Computed values

| Formula | Space group | System | Functional | Remark | Result |
|---|---|---|---|---|---|
| tetragonal Ca3SnSe4 | P4/mmm, no. 123 | (001) face | band alignment in G0W0 (on r2SCAN's bands) | from the mean of two faces 1.2 eV apart; about 0.5 eV less on a face of like energy | ionisation energy by G0W0 4.46 eV; electron affinity by G0W0 at the most stable face 3.54 eV |
| SnS3 | P21/m | (001) surface | band alignment in G0W0 (on r2SCAN's bands) | about 0.3 eV more on a face of like energy | ionisation energy by G0W0 5.50 eV; electron affinity by G0W0 4.43 eV; margin for making oxygen at pH 7 by G0W0 0.25 eV |